{"compound": "transition state of the gas-phase silylation Ir(C2H4)2Cp + SiH4 → Ir(C2H4)2(SiH3) + CpH", "system": "singlet path, step 2 of 2", "method": "ωB97X-D3(BJ)", "H-C distance (bond that the reaction forms) [Å]": 1.66, "H-C Mayer bond order (bond that the reaction forms)": 0.28}
{"compound": "transition state of the gas-phase reaction Hf(CH3O)(MeCp)2(CH3) + Si(OH)(NH2)3 → Hf(OSi(NH2)3)(CH3O)(MeCp)(CH3) + MeCpH", "system": "singlet path; second reactant: a molecular model of a silanol on nitride; surface modeled: silicon nitride; MeCpH: 1-methylcyclopentadiene", "method": "ωB97X-D3(BJ)", "H-C distance (forming bond) [Å]": 1.36, "H-C Mayer bond order (forming bond)": 0.52}
{"compound": "the product complex of the gas-phase silylation Co(CH2CHCH2)(CO)3 + SiH2Cl2 → Co(SiHCl2)(CO)3 + CH3CHCH2", "system": "singlet", "method": "ωB97X-D3(BJ)", "H-C distance (bond that the reaction forms) [Å]": 1.10, "H-C Mayer bond order (bond that the reaction forms)": 0.96}
{"compound": "transition state of the gas-phase reaction HfCpCl3 + Si(OH)(CH3)(OSiH3)2 → Hf(OSi(CH3)(OSiH3)2)Cl3 + CpH", "system": "singlet path; second reactant: a molecular model of a silanol beside a methyl; surface modeled: a low-k organosilicate", "method": "ωB97X-D3(BJ)", "remark": "another of the model's groups binds in the highest saddle, which may lie too low", "H-C distance (forming bond) [Å]": 1.40, "H-C Mayer bond order (forming bond)": 0.49}